compound, system, functional, remark, thermochemical threshold at 0 K [eV]
gas-phase dissociative electron attachment e⁻ + SnMe(OMe) → SnMe + OCH3⁻, -, PBE0-D3(BJ)//ωB97X-D3(BJ), not checked against measurements, 1.81
"e + NbI4 → I + NbI3+ + 2e (dissociative ionization, gas phase)", -, r2SCAN-D4//ωB97X-D3(BJ), "not checked against measurements; includes a large, rough spin-orbit shift", 10.20
gas-phase ion-pair formation e⁻ + Ru(EtCp)2 → Ru(EtCp)⁺ + EtCp⁻ + e⁻, -, r2SCAN-D4//ωB97X-D3(BJ), not checked against measurements, 9.75
gas-phase dissociative electron attachment e⁻ + BMeI2 → BMeI + I⁻, -, B2GP-PLYP-D3(BJ)//ωB97X-D3(BJ), not checked against measurements, 0.57
dissociative electron capture by gaseous RhI2 to give RhI + I⁻, -, r2SCAN-D4//ωB97X-D3(BJ), not checked against measurements; a ground state's spin is unsure, -0.62
gas-phase dissociative ionization e⁻ + Ru(EtCp)Me(CO) → RuMe(CO)⁺ + EtCp + 2 e⁻, -, ωB97M-V//ωB97X-D3(BJ), not checked against measurements, 11.23
the gas-phase dissociative ionization e⁻ + Ru(acac)2(CO)2 → Ru(acac)(CO)2⁺ + acac + 2 e⁻, acac: acetylacetonato, PBE0-D3(BJ)//ωB97X-D3(BJ), not checked against measurements, 10.60
gas-phase dissociative electron attachment e⁻ + ZnEt(NH2) → ZnEt + NH2⁻, -, CCSD(T)//ωB97X-D3(BJ), not checked against measurements, 2.96
reaction PtOBr(g) + e⁻ → PtO⁺(g) + Br⁻(g) + e⁻, -, B2GP-PLYP-D3(BJ)//ωB97X-D3(BJ), not checked against measurements; a ground state's spin is unsure, 9.50
gas-phase ion-pair formation e⁻ + GeCl3(OEt) → GeCl2(OEt)⁺ + Cl⁻ + e⁻, -, r2SCAN-D4//ωB97X-D3(BJ), not checked against measurements, 8.20
"e + BH3(OH2) → H + BH2(OH2)+ + 2e (dissociative ionization, gas phase)", -, r2SCAN-D4//ωB97X-D3(BJ), not checked against measurements, 9.99
the gas-phase dissociative ionization e⁻ + TaCl4(SMe) → TaCl3(SMe)⁺ + Cl + 2 e⁻, -, PBE0-D3(BJ)//ωB97X-D3(BJ), not checked against measurements, 10.53
gas-phase dissociative ionization e⁻ + NsBu2 → CH3CHNCH(CH3)CH2CH3⁺ + C2H5 + 2 e⁻, parent molecule: di-sec-butylaminyl radical, r2SCAN-D4//ωB97X-D3(BJ), not checked against measurements, 8.83
gas-phase dissociative ionization e⁻ + GeCl4(NMe3) → GeCl3(NMe3) + Cl⁺ + 2 e⁻, -, B2GP-PLYP-D3(BJ)//ωB97X-D3(BJ), not checked against measurements, 16.13
gas-phase dissociative ionization e⁻ + HfCp2(OMe) → HfCp2 + OCH3⁺ (rearranged) + 2 e⁻, -, PBE0-D3(BJ)//ωB97X-D3(BJ), not checked against measurements; a ground state's spin is unsure, 12.19
the gas-phase dissociative ionization e⁻ + SnCpCl3 → SnCpCl2 + Cl⁺ + 2 e⁻, -, r2SCAN-D4//ωB97X-D3(BJ), not checked against measurements, 16.50
gas-phase dissociative ionization e⁻ + GeMe3(NMe2) → GeMe3 + NMe2⁺ + 2 e⁻, -, ωB97M-V//ωB97X-D3(BJ), "not checked against measurements; a ground state's spin is unsure; the ion is taken intact, though it has a lower isomer", 12.05
the gas-phase dissociative ionization e⁻ + Hf(OiPr)4 → Hf(OiPr)3⁺ + OiPr + 2 e⁻, -, ωB97M-V//ωB97X-D3(BJ), not checked against measurements, 10.88
gas-phase electron-impact dissociative ionization e + Ir(CO)(PH3) → Ir(CO)⁺ + PH3 + 2e, -, CCSD(T)//ωB97X-D3(BJ), not checked against measurements, 10.45
the gas-phase dissociative ionization e⁻ + MoCl3(OtBu) → MoCl3⁺ + OtBu + 2 e⁻, -, ωB97M-V//ωB97X-D3(BJ), not checked against measurements, 12.52
the gas-phase dissociative electron attachment e⁻ + MoO2F2 → MoOF2 + O⁻, -, B2GP-PLYP-D3(BJ)//ωB97X-D3(BJ), not checked against measurements, 5.24
dissociative electron capture by gaseous WOCl4(OH2) to give WCl4(OH2) + O⁻, -, r2SCAN-D4//ωB97X-D3(BJ), not checked against measurements, 4.82
the gas-phase dissociative ionization e⁻ + SnFI3 → SnFI2 + I⁺ + 2 e⁻, -, PBE0-D3(BJ)//ωB97X-D3(BJ), not checked against measurements, 12.67
"e + ReCl3 → Cl + ReCl2+ + 2e (dissociative ionization, gas phase)", -, ωB97M-V//ωB97X-D3(BJ), not checked against measurements, 12.20
the gas-phase dissociative ionization e⁻ + GaMe(NHMe) → GaMe⁺ + NHMe + 2 e⁻, -, ωB97M-V//ωB97X-D3(BJ), not checked against measurements, 9.55
"e + GeH3(CF3) → H + GeH2(CF3)+ + 2e (dissociative ionization, gas phase)", -, r2SCAN-D4//ωB97X-D3(BJ), not checked against measurements, 12.00
the gas-phase dissociative ionization e⁻ + Al(CH2Ph)Cl2 → Al(CH2Ph)Cl + Cl⁺ + 2 e⁻, -, r2SCAN-D4//ωB97X-D3(BJ), not checked against measurements, 18.01
gas-phase dissociative electron attachment e⁻ + InCl(NMe2)2 → InCl(NMe2) + NMe2⁻, -, ωB97M-V//ωB97X-D3(BJ), not checked against measurements, 1.74
the gas-phase ion-pair formation e⁻ + RuF2(NH2) → RuF2⁻ + NH2⁺ + e⁻, -, ωB97M-V//ωB97X-D3(BJ), not checked against measurements; a ground state's spin is unsure, 11.23
gas-phase dissociative electron attachment e⁻ + SiH3(NMe2) → SiH2(NMe2) + H⁻, -, B2GP-PLYP-D3(BJ)//ωB97X-D3(BJ), not checked against measurements, 3.17
"e + ZrCl4(PH3) → Cl + ZrCl3(PH3)+ + 2e (dissociative ionization, gas phase)", -, B2GP-PLYP-D3(BJ)//ωB97X-D3(BJ), not checked against measurements, 11.13
gas-phase dissociative electron attachment e⁻ + Ge(OMe)3 → Ge(OMe)2⁻ + OCH3, -, CCSD(T)//ωB97X-D3(BJ), not checked against measurements, 1.34